Calculated properties

ωB97M-V//ωB97X-D3(BJ) gives the reaction of CoCl2 with Si2H6 to form Co(SiH3)Cl and SiH3Cl in the gas phase (remark: not checked against measurements) an enthalpy change of the reaction at 298 K of 50.0 kJ mol⁻¹, a ΔGr at 1 bar and 100 °C of 44.9 kJ mol⁻¹, a ΔGr at 1 bar and 200 °C of 43.7 kJ mol⁻¹, a ΔGr at 1 bar and 300 °C of 42.5 kJ mol⁻¹ and a ΔGr at 1 bar and 400 °C of 41.5 kJ mol⁻¹.
PW6B95-D3(BJ)//ωB97X-D3(BJ) predicts that the gas-phase ligand exchange Co(acac)2 + BCl3 → Co(acac)Cl + BCl2OC(CH3)(CHC(CH3)(O)) (acac: acetylacetonate) (remark: not checked against measurements) has an enthalpy change of the reaction at 298 K of -57.3 kJ mol⁻¹.
ωB97M-V//ωB97X-D3(BJ) predicts that the gas-phase addition MoOCl4 + HF → Mo(OH)Cl4F (remark: not checked against measurements) has an enthalpy change of the reaction at 298 K of 65.5 kJ mol⁻¹, a ΔGr at 1 bar and 100 °C of 113.9 kJ mol⁻¹, a ΔGr at 1 bar and 200 °C of 127.2 kJ mol⁻¹, a ΔGr at 1 bar and 300 °C of 140.4 kJ mol⁻¹ and a ΔGr at 1 bar and 400 °C of 153.5 kJ mol⁻¹.
r2SCAN-D4//ωB97X-D3(BJ) predicts that the gas-phase protolysis TaI5 + (CH3)3CNH2 → Ta((CH3)3CNH)I4 + HI (remark: the same calculation in ωB97M-V missed its lab check on transition metals' reaction enthalpies) has an enthalpy change of the reaction at 298 K of 4.9 kJ mol⁻¹.
CCSD(T)//ωB97X-D3(BJ) predicts that the gas-phase formation of TiCl2I2 and HI from TiClI3 and HCl by protonolysis (remark: the same calculation in ωB97M-V missed its lab check on transition metals' reaction enthalpies) has an enthalpy change of the reaction at 298 K of -2.4 kJ mol⁻¹.
PW6B95-D3(BJ)//ωB97X-D3(BJ) predicts that the gas-phase ligand exchange MoO2Br2 + In(CH3)3 → MoO2(CH3)Br + In(CH3)2Br (remark: not checked against measurements) has an enthalpy change of the reaction at 298 K of -52.4 kJ mol⁻¹.
PW6B95-D3(BJ)//ωB97X-D3(BJ) predicts that the gas-phase ligand exchange Ir(cod)Cp + Al(CH3)3 → Ir(CH3)(cod) + Al(CH3)2Cp (cod: 1,5-cyclooctadiene) (remark: not checked against measurements) has an enthalpy change of the reaction at 298 K of 164.2 kJ mol⁻¹.
PBE0-D3(BJ)//ωB97X-D3(BJ) predicts that the gas-phase protolysis WO2Cl2 + CH3SH → WO2(CH3S)Cl + HCl (remark: the same calculation in ωB97M-V missed its lab check on transition metals' reaction enthalpies) has an enthalpy change of the reaction at 298 K of 17.9 kJ mol⁻¹.